IrCuAl3 (space group P3m1), (11-20) surface, 4.2 Å film by SevenNet-l3i5 (machine-learned potential) -> γ_surf 1.43 J/m^2
Ac (actinium) (space group Fm-3m), (110)-oriented surface, 7.8 Å film by DFT (LDA) (remark: doubtful: it includes the strain energy of another functional's geometry) -> γ_surf 0.82 J/m^2
HfTi (010) (space group Cm), 9.2 Å film by DFT-PBEsol -> γ_surf 1.99 J/m^2
PbGe (space group F-43m), (110) surface, 9.1 Å film by DFT-PBE -> γ_surf 0.50 J/m^2
tetrataenite (FeNi), (101)-oriented surface, 8.2 Å film by MACE-MPA-0 (machine-learned potential) -> γ_surf 2.26 J/m^2
MoN2Zr (11-20) (space group P-6m2), 7.5 Å film by DFT-PBEsol -> γ_surf 1.84 J/m^2
ThCr2Si2-type As2BaRh2 (101), 3.8 Å film by DFT-r2SCAN -> γ_surf 1.00 J/m^2
α-vanadium pentoxide (010), 11.5 Å film by PET-OMat-S+D3(BJ) (machine-learned potential) -> γ_surf 0.85 J/m^2
Al2Co (11-20) (space group P-3m1), 5.5 Å film by BLYP -> γ_surf 1.06 J/m^2
Al3CoCuNi (010) (space group Amm2), 6.1 Å film by DFT-r2SCAN -> γ_surf 1.65 J/m^2
MnP-type IrSi (space group Pnma), (001) surface, 9.5 Å film by DFT-PBE -> γ_surf 2.15 J/m^2
ZrSiO4 (zirconium silicate) (space group I-4m2), (100)-oriented surface, 9.3 Å film by rigid-ion Morse (force field) -> γ_surf 1.72 J/m^2
GeO4Sn (100) (space group Cmmm), 12.9 Å film by WC -> γ_surf 1.16 J/m^2
MoSi6W2 (100) (space group Fmmm), 9.1 Å film by DFT-r2SCAN -> γ_surf 2.38 J/m^2
GeMoSi3W (110) (space group P4mm), 9.1 Å film by MACE-MPA-0 (machine-learned potential) -> γ_surf 1.79 J/m^2
zinc-blende GaP (space group F-43m), (110) surface, 3.8 Å film by PET-MAD-S 1.6 (machine-learned potential) -> γ_surf 0.71 J/m^2; vs observed: surface energy = 1.9 J/m² (zinc-blende, (110) face)